First-principles data

r2SCAN on rescaled PBEsol geometries predicts that Pt in Fm-3m has a bulk N(E_F) of 1.97 states/(eV atom).